Simulation summary

At the r2SCAN+rVV10 level, C6H6ClN3 [P21/c] shows a calculated band gap of 3.04 eV.

According to DFT-r2SCAN, MgFe6As4 [P-6m2] has a calculated band gap of 0.00 eV.

At the DFT-r2SCAN level, BeZr [Cmcm] shows a quadrupole coupling size (Be) of 0.444 MHz and a highest NQR line (Be) of 0.222 MHz.

At the DFT-r2SCAN level, CeLi<sub>4</sub>S<sub>8</sub>Y<sub>3</sub> [R-3m] shows a mean Bader charge (Li) of 0.91 e, a mean Bader charge (Ce) of 1.85 e, a mean Bader charge (Y) of 2.02 e and a mean Bader charge (S) of -1.45 e.

According to DFT-r2SCAN, CuPd<sub>6</sub>Zn<sub>5</sub> [Cmmm] has a reflectance (450 nm) of 52 %, a reflectance (550 nm) of 56 %, a reflectance (633 nm) of 60 % and a reflectance (650 nm) of 61 %.

According to DFT-r2SCAN, AgNiZn<sub>2</sub> [R-3m] has a resistivity times mean free path along worst axis of 8.92 ×10⁻¹⁶ Ω m².

At the DFT-r2SCAN level, Cu2MoO4 [Fd-3m] shows an energy above hull of 104 meV/atom, a cohesive energy of 4.85 eV/atom and a density of 6.04 g/cm³.

At the DFT-r2SCAN level, InSc<sub>3</sub>Zr [C2/m] shows a volume of 23.6 Å³/atom.